Simulation summary

| compound | symmetry | system | theory | remark | defect formation enthalpy ΔH_f [eV] |
|---|---|---|---|---|---|
| Ca3La2 | R-3m, rhombohedral | point defect La_Ca^0 (next to 12 Ca), supercell size: 35 atoms, chemical potential limit: Ca-rich | DFT-LDA | doubtful: it includes the strain energy of another functional's geometry | 0.35 |
| Ca3YPt4 | I4/mmm, tetragonal | point defect Ca_Y^0, 32-atom host supercell, chemical potentials taken from the elemental phases | r2SCAN+SOC | doubtful: it includes the strain energy of another functional's geometry | 0.97 |
| Hf3S5Te | P31m, trigonal | point defect F_i^0, 27-atom host supercell, chemical potentials taken from the elemental phases | BEEF-vdW | doubtful: it includes the strain energy of another functional's geometry | -1.75 |
| Ca4Cu3Zn | Pmm2, orthorhombic | point defect Cu_i^0, 32-atom host supercell, chemical potentials taken from the elemental phases | r2SCAN meta-GGA | - | 0.74 |